## Ga₄TeSeS₂ [Cm, No. 8], freestanding sheet, 1 layer thick
MS2 results
remark: doubtful
effective mass of electrons: 0.24 m0

## CuSe₂ [Pa3̄, No. 205], (0 0 1)-oriented surface, film 6.0 angstroms in thickness
GGA-PBEsol results
surface energy σ: 0.27 J m-2

## In₂GaAlAsP₃ [Cm, No. 8]
DFT-LDA results
remark: doubtful: it includes the strain energy of another functional's geometry
formation energy referenced to the Cm phases of In₂GaAlAs₄ and In₂GaAlP₄: 0.837 meV per atom

## BaCd₂Sb₂ [P3̄m1, No. 164], (101̄1)-oriented surface, film 3.7 angstroms in thickness
GGA-PBEsol results
ionization potential: 3.96 eV